scalar-relativistic PBE0 predicts that the isolated neutral La–La diatomic system (lowest state found, classical two-body scattering using the repulsive portion of V(R), COM collision energy) (remark: not checked against measurements) has a momentum-transfer cross section at 100 eV of 6.43 Å², a momentum-transfer cross section at 300 eV of 4.00 Å², a momentum-transfer cross section at 1000 eV of 2.15 Å² and a momentum-transfer cross section at 3000 eV of 1.15 Å².
scalar-relativistic MP2 gives the O–Ag pair (neutral atoms, isolated) (lowest state found, classical two-body scattering using the repulsive portion of V(R), COM collision energy) (remark: not checked against measurements) a momentum-transfer cross section at 100 eV of 2.75 Å², a momentum-transfer cross section at 300 eV of 1.64 Å², a momentum-transfer cross section at 1000 eV of 0.841 Å² and a momentum-transfer cross section at 3000 eV of 0.385 Å².